Calculated properties

At the DFT-r2SCAN level, TiGeRuO6 [P21/c] shows a density of 5.84 g/cm³, an energy above competing phases of 15 meV/atom and a cohesive energy of 5.64 eV/atom.

At the PET-OMat, harmonic, on a structure that the potential relaxed and DFT didn't level, RuCr2BaO6 [Cmcm] shows a lowest optical phonon at Γ (negative if imaginary) by a learned potential of 45 cm⁻¹, a highest phonon at Γ without the LO shift by a learned potential of 585 cm⁻¹, a lowest phonon among the waves that double the cell (negative if imaginary) by a learned potential of 28 cm⁻¹, a most imaginary phonon (negative, or 0 if there is none) by a learned potential of 0 cm⁻¹, a top of the phonon spectrum by a learned potential of 606 cm⁻¹ and a mean phonon frequency by a learned potential of 343 cm⁻¹.

At the DFT-r2SCAN level, NiFe3Y6 [P-6m2] (remark: the magnetic order is undecided) shows a largest atomic moment of 2.46 μB, a magnetisation of 0.07 T, a size of the spin polarisation at Fermi level of 45 % and a lead of parallel spins over the best other order of -4 meV per magnetic atom.

According to DFT-r2SCAN, Zr3GaN5 [Cm] has a formation energy of -1.5 eV/atom.

At the DFT-r2SCAN level, Fe2CrP3(010) surface [Pnma] shows a work function of 5.3 eV.

According to r²SCAN+rVV10, Ge2Bi5 [Pmna] has a density of 8.62 g/cm³, an energy above competing phases of 49 meV/atom, a cohesive energy of 2.93 eV/atom and a states at Fermi level of 0.09 per eV per atom.

At the DFT-r2SCAN level, corundum-type Cr2O3 shows a net magnetic moment of 0.0 μB/atom.

At the DFT-r2SCAN level, the (01-12) surface of Nb3V2Mn7 [R3m] shows a surface energy of 2.3 J/m2.